r2SCAN gives chalcopyrite NaPN₂ a wavenumber of the highest-lying longitudinal polar phonon of 1202 1/cm. r2SCAN + spin-orbit coupling predicts that electrons in TbBi (Fm-3m) (remark: The undoped crystal's own electrons and holes change the coefficient by 10 μV/K or more up to 10²¹ per cm³ at 300 K, up to 10²¹ at 600 K and up to 10²¹ at 900 K, and the second set's often at heavier doping and lower temperature too. Those values hang on the overlap, and on giving electrons and holes the same relaxation time. r2SCAN can close a real gap. In the DFT code and without spin-orbit coupling, HSE06 gives these bands no gap) has a thermoelectric power (TEP) at 900 K with doping of 1e+18 per cubic centimetre of -18 μV K⁻¹, a thermoelectric power (TEP) at 900 K with doping of 1e+19 per cubic centimetre of -18 μV K⁻¹, a thermoelectric power (TEP) at 900 K with doping of 1e+20 per cubic centimetre of -19 μV K⁻¹ and a thermoelectric power (TEP) at 900 K with doping of 1e+21 per cubic centimetre of -25 μV K⁻¹. r2SCAN+U predicts that MgMo₂O₅ (Cmcm, orthorhombic) has a mass-specific isochoric heat capacity at 298 K of 0.507 J/g·K. r2SCAN + spin-orbit coupling predicts that MgHgSe2 (R3m) (remark: The undoped crystal's own electrons and holes change the coefficient by 10 μV/K or more up to 10¹⁸ per cm³ at 600 K and up to 10¹⁹ at 900 K, and the second set's often at heavier doping and lower temperature too. Those values, of which some even have their sign reversed, hang on the gap, and on giving electrons and holes the same relaxation time. r2SCAN usually makes a gap too narrow. HSE06 gives these bands a gap of 1.00 eV) has a thermopower S (undoped, T = 300 K) of -741 μV K⁻¹, a thermopower S (undoped, T = 600 K) of -389 μV K⁻¹ and a thermopower S (undoped, T = 900 K) of -262 μV K⁻¹. r2SCAN+U predicts that Mg30MnFeO32 (Pmmm) has a per-axis rms displacement of Mg atoms from equilibrium at 298 K of 0.063 angstrom, a per-axis rms displacement of Mn atoms from equilibrium at 298 K of 0.062 angstrom, a per-axis rms displacement of Fe atoms from equilibrium at 298 K of 0.060 angstrom and a per-axis rms displacement of O atoms from equilibrium at 298 K of 0.063 angstrom. HSE06 + spin-orbit coupling predicts that n-type carriers in BaAg₂GeS₄ (I-42m, tetragonal) has a thermoelectric power (TEP) at 600 K with doping of 1e+18 per cubic centimetre of -401 μV K⁻¹, a thermoelectric power (TEP) at 600 K with doping of 1e+19 per cubic centimetre of -211 μV K⁻¹ and a thermoelectric power (TEP) at 600 K with doping of 1e+20 per cubic centimetre of -72 μV K⁻¹. r2SCAN + spin-orbit coupling gives n-type carriers in CdAl₄P₄Se (R3m, rhombohedral) a thermoelectric power (TEP) at 300 K with doping of 1e+18 per cubic centimetre of -475 μV K⁻¹, a thermoelectric power (TEP) at 300 K with doping of 1e+19 per cubic centimetre of -280 μV K⁻¹, a thermoelectric power (TEP) at 300 K with doping of 1e+20 per cubic centimetre of -113 μV K⁻¹ and a thermoelectric power (TEP) at 300 K with doping of 1e+21 per cubic centimetre of -21 μV K⁻¹. r2SCAN predicts that BiGeF7 (P21) has a max. EO coefficient r_ij of 2.35 pm/V, a largest EO figure of merit n³r of 9.47 pm/V and a largest n³r divided by the dielectric constant along the field of 0.84 pm/V. r2SCAN predicts that Sr₆Ga₂RuO₁₂ (C2/m, monoclinic) has a r.m.s. amplitude of vibration of ruthenium parallel to the a axis at 298 K of 0.054 angstrom, a √⟨u_b²⟩ of Ru at 298 K of 0.055 angstrom, an rms thermal displacement of Ru atoms parallel to c at 298 K of 0.063 angstrom, a r.m.s. amplitude of vibration of oxygen parallel to the a axis at 298 K of 0.093 angstrom, a √⟨u_b²⟩ of O at 298 K of 0.093 angstrom and an rms thermal displacement of O atoms parallel to c at 298 K of 0.087 angstrom. r2SCAN gives InHfTaO₆ (P-31c, trigonal) an average In vibrational frequency ω_av of 158 1/cm, an average Hf vibrational frequency ω_av of 157 1/cm, an average Ta vibrational frequency ω_av of 178 1/cm and an average O vibrational frequency ω_av of 456 1/cm. HSE06 + spin-orbit coupling predicts that electrons in Sc2WO6 (P42/mnm) has a max. power factor/τ (T = 300 K) of 9.9 ×10¹⁰ W/(m K² s), a max. power factor/τ (T = 600 K) of 17 ×10¹⁰ W/(m K² s) and a max. power factor/τ (T = 900 K) of 19 ×10¹⁰ W/(m K² s). r2SCAN gives Cu2MgSiSeS3 (Cm) (remark: signs depend on the cell's orientation) an electro-optic tensor element r42 of 0.80 pm/V, an electro-optic tensor element r51 of -0.65 pm/V, an electro-optic tensor element r33 of -0.22 pm/V, an electro-optic tensor element r13 of -0.19 pm/V, an electro-optic tensor element r53 of -0.18 pm/V and an electro-optic tensor element r23 of 0.18 pm/V. HSE06 + spin-orbit coupling predicts that WCoB (Pnma, orthorhombic) has a σ_a/τ (undoped, 300 K) of 78 ×10¹⁸ per Ω m s, a σ_a/τ (undoped, 600 K) of 82 ×10¹⁸ per Ω m s, a σ_a/τ (undoped, 900 K) of 89 ×10¹⁸ per Ω m s, a σ_bb/τ at zero doping and T = 300 K of 130 ×10¹⁸ per Ω m s, a σ_bb/τ at zero doping and T = 600 K of 130 ×10¹⁸ per Ω m s and a σ_bb/τ at zero doping and T = 900 K of 140 ×10¹⁸ per Ω m s. r2SCAN gives Mg₄IrCu (I422, tetragonal) a ρ (I ∥ a) at 300 K of 20 micro-ohm cm and a resistivity ρ_c at T = 300 K of 18 micro-ohm cm. r2SCAN+U and HSE06 predicts that CaNiVO(PO₄)₂ (Pnma, orthorhombic) has a static dielectric constant ε_0 of 9.7. r2SCAN predicts that perovskite GdInO₃ has a r.m.s. amplitude of vibration of oxygen parallel to the a axis at 298 K of 0.086 angstrom, a √⟨u_b²⟩ of O at 298 K of 0.109 angstrom and an rms thermal displacement of O atoms parallel to c at 298 K of 0.091 angstrom.